Simulation summary

compound  symmetry  system  functional  remark  result
AgAl5S8 (silver aluminum sulfide)  F-43m, cubic  -  HSE06  -  calculated band gap 2.39 eV
Na3CrF6  P21/c  -  r²SCAN  -  shear modulus 28 GPa; Young's modulus 72 GPa
CuZr2S4  Fd-3m  -  r²SCAN  -  volume 20.1 Å³ per atom
HoRhO3  Pnma  -  HSE06  4f levels left out  calculated band gap 2.70 eV
CuMg2AlSe4  I-42m  -  r²SCAN  -  net magnetic moment 0.00 μB per atom
Th-Al compound ThAl2  Fd-3m, cubic  -  time-dependent r²SCAN  -  main peak of electron energy loss by TDDFT 14.9 eV
Ho7S8 (holmium sulfide)  Fm-3m, cubic  -  r²SCAN  -  density 7.18 g/cm³; energy above competing phases -5 meV/atom; states at Fermi level 0.30 per eV per atom
Ga2O7Si2  P21/c, monoclinic  -  Boltzmann equation in r²SCAN  -  share of the lattice thermal conductivity that is tunnelling between modes at 300 K by the Boltzmann equation in r2SCAN 3.67 %; ratio of the best direction's lattice thermal conductivity to the worst's at 300 K by the Boltzmann equation in r2SCAN 1.33; lattice thermal conductivity in its worst direction at 300 K by the Boltzmann equation in r2SCAN 8.67 W/(m K); mean width of the phonons, as a share of their frequency, in r2SCAN at 300 K 1.5 %; mean lattice thermal conductivity in r2SCAN at 300 K 10.22 W/(m K)
Nb-Mn-Co compound NbMnCo4  F-43m, cubic  (110)-oriented surface  r²SCAN  -  surface energy 2.65 J/m²
C3Nb4Si MAX phase  -  -  r²SCAN  -  phonon-limited resistivity at 300 K along the best direction in r2SCAN, with any correction for spin-orbit coupling 36.76 μΩ cm
Ba3Lu4O9 (barium lutetium oxide)  R3, rhombohedral  -  r²SCAN  -  density 8.07 g/cm³; energy above competing phases -12 meV/atom; cohesive energy 6.55 eV/atom
Nb3GaC (niobium gallium carbide)  Cmcm, orthorhombic  -  r²SCAN  -  phonon-limited resistivity at 300 K along the best direction 37.62 μΩ cm